Calculated properties

Within DD-r2SCAN, Cl on C's site next to a vacancy of C in 4H-SiC [P63mc] (on the quasi-cubic site of C and the quasi-cubic site of C, net spin 0 μB at charge +3 and 1 μB at charge +2, in a metastable form at charge +3) is found to have a transition level above valence band (+3/+2) of 1.05 eV and a transition level below conduction band (+3/+2) of 2.45 eV.
Within DD-RSH-CAM, Mo_Ga in hexagonal GaN (remark: less sure for a partly filled d or f shell) is found to have a transition level above valence band (+3/+2) of 1.15 eV, a transition level below conduction band (+3/+2) of 2.48 eV, a transition level above valence band (+2/+1) of 1.51 eV and a transition level below conduction band (+2/+1) of 2.12 eV.
Be_Mo in molybdenite (MoS2) [P6_3/mmc] was studied in r2SCAN+rVV10 with HSE06 band edges, where its transition level above valence band (0/-1) equals 0.44 eV, its transition level below conduction band (0/-1) equals 1.03 eV, its transition level above valence band (-1/-2) equals 1.01 eV and its transition level below conduction band (-1/-2) equals 0.47 eV.
Within G0W0 from r2SCAN + r2SCAN+rVV10 relaxation energies, interstitial Co in ZnTe [F-43m] (remark: a lower state may be missing; spin-orbit coupling matters here, and is left out; less sure for a partly filled d or f shell; a charge may not be stable; not converged with the cell's size; not checked against measurements) is found to have a transition level above valence band (0/-1) of 2.33 eV and a transition level above valence band (-1/-2) of 2.66 eV.
W on Zr's site in free-standing monolayer 1T-ZrSe2 was studied in rev-vdW-DF2 (remark: such values missed their lab check), where its transition level above valence band (0/-1) equals 0.32 eV, its transition level below conduction band (0/-1) equals 0.13 eV and its transition level relative to the vacuum level (0/-1) equals -5.44 eV.
Ag_i in m-HfO2 (net magnetization 0 μB (q = +1), 1 μB (q = 0)) was studied in r2SCAN (remark: one charge is never the lowest (negative U); this method missed its lab check), where its transition level above valence band (+1/0) equals 4.13 eV and its transition level below conduction band (+1/0) equals 0.45 eV.
Interstitial Ta in As2Se3 [C2/m] was studied in r2SCAN+rVV10 with HSE06 band edges (remark: a lower state may be missing; the guest may have taken a host atom's site; spin-orbit coupling matters here, and is left out; less sure for a partly filled d or f shell; this method missed its lab check), where its transition level above valence band (+3/-1) equals 0.68 eV and its transition level below conduction band (+3/-1) equals 0.38 eV.
Within DD-RSH-CAM, Mg_i in baddeleyite (ZrO2) (remark: a lower state may be missing; a charge may not be stable; this method missed its lab check) is found to have a transition level above valence band (+2/+1) of 5.42 eV, a transition level below conduction band (+2/+1) of 0.87 eV, a transition level above valence band (+1/0) of 5.47 eV and a transition level below conduction band (+1/0) of 0.82 eV.
Within r2SCAN+rVV10, Zr_W with an adjacent Se vacancy in freestanding single-layer 2H-WSe2 (remark: such values missed their lab check) is found to have a transition level above valence band (-1/-2) of 1.43 eV, a transition level below conduction band (-1/-2) of 0.27 eV and a transition level relative to the vacuum level (-1/-2) of -3.92 eV.
Ni on C's site in C [Fd-3m] was studied in DD-RSH-CAM (remark: less sure for a partly filled d or f shell; this method missed its lab check), where its transition level above valence band (-1/-2) equals 4.78 eV and its transition level below conduction band (-1/-2) equals 0.78 eV.
Sb_Zr in ZrHfO4 [Cmmm] was studied in HSE06 (remark: the host's gap may be too narrow; this method missed its lab check), where its transition level above valence band (+1/-1) equals 3.52 eV and its transition level below conduction band (+1/-1) equals 1.80 eV.
H_i in rhombohedral Sb2Te3 [R-3m] was studied in DD-RSH-CAM (remark: an unsure finite-size correction; a lower state may be missing; spin-orbit coupling matters here, and is left out; a charge may not be stable; this method missed its lab check), where its transition level above valence band (+1/-1) equals 0.05 eV and its transition level below conduction band (+1/-1) equals 0.23 eV.
Within dielectric-dependent range-separated hybrid r2SCAN, an adatom of Ti on free-standing monolayer arsenene (buckled honeycomb) (remark: such values missed their lab check) is found to have a transition level above valence band (0/-1) of 2.44 eV, a transition level below conduction band (0/-1) of 0.65 eV and a transition level relative to the vacuum level (0/-1) of -3.86 eV.
silicon adatom on a free-standing trigonal-prismatic (2H) WS2 monolayer was studied in rev-vdW-DF2 (remark: such values missed their lab check), where its transition level above valence band (0/-1) equals 2.12 eV, its transition level below conduction band (0/-1) equals -0.26 eV and its transition level relative to the vacuum level (0/-1) equals -3.81 eV.
O at an interstitial site in amorphous In-Zn oxide (In:Zn = 5:1 at. ratio) (site relaxing to a peroxide at q = 0, first O: d(O–In) = 2.26, 2.33 Å, second O: d(O–Zn) = 2.06 Å, d(O–In) = 2.29, 2.36 Å) was studied in HSE06 (remark: a learned potential made the glass; not checked against measurements, and a related check on crystals missed; one site in one model), where its transition level above valence band (0/-2) equals 1.36 eV.
Within r2SCAN, Au_Ga in zinc-blende GaP (net magnetization 2 μB (q = 0), 1 μB (q = -1)) (remark: the spin is unsure; this method missed its lab check) is found to have a transition level above valence band (0/-1) of 0.44 eV and a transition level below conduction band (0/-1) of 1.41 eV.
Within r2SCAN, Ga_Si in beta-Si3N4 (net magnetization 1 μB (q = 0), 0 μB (q = -1)) (remark: this method missed its lab check) is found to have a transition level above valence band (0/-1) of 0.21 eV and a transition level below conduction band (0/-1) of 4.78 eV.
Mo_i in alpha-quartz GeO2 was studied in HSE06 (remark: a lower state may be missing; less sure for a partly filled d or f shell; the host's gap may be too narrow; this method missed its lab check), where its transition level above valence band (+1/0) equals 4.16 eV, its transition level below conduction band (+1/0) equals 1.70 eV, its transition level above valence band (0/-1) equals 4.88 eV, its transition level below conduction band (0/-1) equals 0.97 eV, its transition level above valence band (-1/-2) equals 5.18 eV and its transition level below conduction band (-1/-2) equals 0.68 eV.
In_Si in sinoite (Si2ON2) was studied in DD-RSH-CAM (remark: a lower state may be missing; the host's gap may be too wide; this method missed its lab check), where its transition level above valence band (+3/+1) equals 0.68 eV, its transition level below conduction band (+3/+1) equals 7.43 eV, its transition level above valence band (+1/0) equals 1.19 eV, its transition level below conduction band (+1/0) equals 6.91 eV, its transition level above valence band (0/-1) equals 1.92 eV and its transition level below conduction band (0/-1) equals 6.19 eV.
Within HSE06, C_i in GeSi3 [P-4m2] (ordered phase of the alloy) (remark: a lower state may be missing; a charge may not be stable; this method missed its lab check) is found to have a transition level above valence band (0/-1) of 0.91 eV and a transition level below conduction band (0/-1) of 0.02 eV.
Within G0W0 from r2SCAN + r2SCAN relaxation energies, Re on Ga's site in ZnInGaO4 [R3m] (remark: spin-orbit coupling matters here, and is left out; less sure for a partly filled d or f shell; an unsure finite-size correction; the host's gap may be too narrow; not converged with the cell's size; not checked against measurements) is found to have a transition level above valence band (+4/+3) of 0.74 eV.
Interstitial Li in diamond-cubic Ge [Fd-3m] was studied in DD-RSH-CAM + a hydrogenic model with r2SCAN's band mass (remark: an unsure finite-size correction; a lower state may be missing; spin-orbit coupling matters here, and is left out; too shallow, from the light mass at Γ; this method missed its lab check), where its transition level above valence band (+1/0) equals 0.71 eV and its transition level below conduction band (+1/0) equals 0.00 eV. Experiment gives Ge (Fd-3m) a defect level below the conduction band of 0.0093 eV (for Li, donor, interstitial).
Within DD-r2SCAN, P_O in rock-salt MgO (charge-state-specific ground-state geometry) (remark: not checked against measurements) is found to have a transition level above valence band (0/-1) of 4.39 eV, a pressure coefficient of the transition level's height above the valence band (0/-1) of 25 meV/GPa and a pressure coefficient of the transition level's depth below the conduction band (0/-1) of 39 meV/GPa.
Ga_Dy in Dy2O3 [Ia-3] (at the 8a Wyckoff position with 6 O nearest neighbours, average distance 2.28 Å) was studied in DD-RSH-CAM (remark: the carriers may be the host's own; a charge may not be stable; the host's gap may be too wide; 4f levels left out), where its transition level above valence band (+2/0) equals 1.61 eV and its transition level below conduction band (+2/0) equals 5.13 eV.
a vacancy of Ge in free-standing monolayer GeS (puckered) was studied in r2SCAN+rVV10 + SOC (remark: such values missed their lab check), where its transition level above valence band (+1/0) equals -0.29 eV, its transition level below conduction band (+1/0) equals 2.25 eV, its transition level relative to the vacuum level (+1/0) equals -5.63 eV, its transition level above valence band (0/-2) equals 1.33 eV, its transition level below conduction band (0/-2) equals 0.62 eV and its transition level relative to the vacuum level (0/-2) equals -4.00 eV.
Within r2SCAN with HSE06 band edges, B_O in cubic Y2O3 (remark: the host's gap may be too narrow) is found to have a transition level above valence band (0/-1) of 4.42 eV and a transition level below conduction band (0/-1) of 1.23 eV.
Within PBEsol on r2SCAN geometries, an interstitial Cu impurity in a-Si:H with hydrogen concentration of 10 at.% (most stable site in each amorphous cell, cell-averaged) (remark: not checked against measurements; a learned potential made the glass) is found to have a transition level above valence band (+1/-1) of 0.61 eV.
As on O's site in HfSiO4 [I41/amd] was studied in r2SCAN with HSE06 band edges (remark: an unsure finite-size correction; the host's gap may be too narrow; this method missed its lab check), where its transition level above valence band (+5/+3) equals 2.51 eV and its transition level below conduction band (+5/+3) equals 4.74 eV.
Within DD-r2SCAN, Hg_In in bixbyite In2O3 [Ia-3] (charge-state-specific ground-state geometry) (remark: not checked against measurements) is found to have a transition level above valence band (0/-1) of 2.02 eV, a pressure coefficient of the transition level's height above the valence band (0/-1) of 15 meV/GPa and a pressure coefficient of the transition level's depth below the conduction band (0/-1) of 20 meV/GPa.
an additional indium atom in an amorphous Si-rich SiN:H matrix with 13 atomic percent hydrogen (most stable site in each amorphous cell, cell-averaged) was studied in DD-PBE0 on r2SCAN geometries (remark: not checked against measurements; the glass is a bond-switching model; charge or spin leaves the guest in some cells), where its transition level above valence band (+1/0) equals 2.67 eV.
a neighbouring pair of S vacancies, one in the top and one in the bottom S sublayer, in free-standing monolayer 1T-PtS2 was studied in dielectric-dependent range-separated hybrid r2SCAN (remark: an unsure charge correction; such values missed their lab check), where its transition level above valence band (+2/+1) equals -0.03 eV, its transition level below conduction band (+2/+1) equals 3.19 eV and its transition level relative to the vacuum level (+2/+1) equals -7.30 eV.
C_i in wurtzite AlN [P6_3mc] was studied in DD-RSH-CAM (remark: a lower state may be missing; this method missed its lab check), where its transition level above valence band (0/-1) equals 4.44 eV, its transition level below conduction band (0/-1) equals 1.95 eV, its transition level above valence band (-1/-2) equals 4.94 eV and its transition level below conduction band (-1/-2) equals 1.46 eV.